DFT results

HSE06 ΔSCF on r2SCAN geometries gives a Zn atom (with a share of the trapped electrons; neighbours O at 2.01, 2.03 and 2.06 Å; nearest metal Zn at 2.40 Å; 1.91 Å from the defect) at an O vacancy holding one H (charge -1; as H on metal; the missing O was bonded to 1 In and 3 Zn; nearest metals Zn at 1.9 Å, Zn at 2.1 Å, In at 2.3 Å, Zn at 2.4 Å and Zn at 2.8 Å) in amorphous InZnO_x (In/Zn = 1/2) (remark: not checked against measurements; a learned potential made the glass; it may ionize in a larger cell; metals trap two of the electrons, and in HSE06 such forms are almost never as stable as charge +1; without the cell's charged background, about 0.2 eV higher per unit of positive charge) a Zn 2p XPS binding energy shift vs. the mean over Zn atoms in the defect-free film of -0.53 eV. LAK ΔSCF on r2SCAN geometries predicts that a Zn atom (neighbours O at 2.00, 2.00, 2.04 and 2.18 Å; H at 1.88 Å; nearest metal In at 3.14 Å; 1.88 Å from the defect) at two interstitial H from a split H2 (charge 0; as one H on metal and a hydroxyl; the metals nearest to either H are Zn at 1.9 Å, In at 1.9 Å, Ga at 2.4 Å, In at 2.5 Å and Zn at 3.2 Å) in underdense amorphous InGaZnO₄ of density 4.75 g/cm³ (remark: not checked against measurements; a learned potential made the glass) has a Zn 2p XPS binding energy shift vs. the mean over Zn atoms in the defect-free film of 0.55 eV.